Computed values

| formula | case | method | remark | result |
|---|---|---|---|---|
| hexagonal lanthanum(III) oxide | defect pair of H in an interstitial position and substitutional N on the O site (Hᵢ–N_O), charge 0, at a 6-fold site of O, C3v symmetry, local vibrational mode: the highest of 2, mainly a stretch of N-H | r2SCAN meta-GGA | - | KE(defect H)/KE(mode) 0.93; KE(defect N)/KE(mode) 0.07; tilt of the defect H atom's oscillation direction away from the c-axis 0 ° |
| WSi2 | step along [1-11] on the (110) surface, C11b structure, unreconstructed, one layer high, from the vicinal (3 2 -1) surface with terraces 9.8 Å wide, third lowest-energy edge termination in PBEsol at midway chemical potentials, whose least coordinated atom is W with 5 neighbours, with 1 fewer Si atom per period than the crystal and its terraces would have | LDA on rescaled PBEsol geometries | the same calculation in r2SCAN+rVV10 missed its lab check | E_step per period (μ halfway between the pure-element limits) 1964 meV; step formation energy β per unit length (chemical potentials halfway between the elemental limits) 436.1 meV/Å; step formation energy per period in the W-rich limit (μ_W of pure W) 1639 meV; step formation energy per period in the Si-rich limit (μ_Si of pure Si) 2288 meV |
| β-Si3N4(10-10) with 4.5 NH2 and 4.5 NH per nm² | surface N atom (bonded to 3 Si; 2.4 Å below the surface's top heavy atom; one of 12 alike) | PBEsol ΔSCF on r2SCAN+rVV10 geometries | its lab check passed, but had no case like this | N 1s binding energy (referenced to the vacuum level, calibrated to one measured line) 401.64 eV; EB(N 1s) − EB(substrate N 1s) 0.17 eV |
| a-Ga₂O₃ | O atom (neighbours Ga at 1.93 Å (which has 6 O), Ga at 1.95 Å (5 O), Ga at 1.96 Å (5 O), Ga at 2.04 Å (4 O); 4.39 Å from the defect) at an O vacancy holding one H (charge 0; as H on metal; the missing O was bonded to 3 Ga; nearest metals Ga at 1.8 Å, Ga at 2.0 Å, Ga at 2.6 Å, Ga at 2.7 Å and Ga at 3.0 Å) | LAK on r2SCAN geometries | not checked against measurements; a learned potential made the glass; it may ionize in a larger cell; this form is never the stable one in HSE06 | oxygen-17 isotropic hyperfine coupling (HFC) -73.6 MHz; oxygen-17 principal hyperfine parameter A of smallest magnitude -66.6 MHz; ¹⁷O hyperfine tensor eigenvalue of second-largest magnitude -66.6 MHz; largest-magnitude ¹⁷O A-tensor principal component -87.5 MHz |